Calculated properties

crystal & space group & system & method & atomic volume [Å3/atom] \\
\hline
In$_2$Au$_3$Pd$_3$ & Pmmm, orthorhombic & under uniaxial strain of -0.5% in the [001] direction & GGA-PBEsol & 16.6 \\